r²SCAN+SOC predicts that Ag3Al in C2/m has a theoretical bandgap of 0.00 eV. sX-LDA predicts that a (101̄0)-oriented surface of NaSrBi intermetallic in P6̄2m (14.4 Å slab) has a theoretical bandgap of 0.38 eV. DFT-HSE06 predicts that the (100) surface of TaFeSi in Pnma (9.2 Å film) has a theoretical bandgap of 0.00 eV. HISS predicts that the (100) surface of Y4CoAg in C2/c (12.2 Å film) has a theoretical bandgap of 0.00 eV.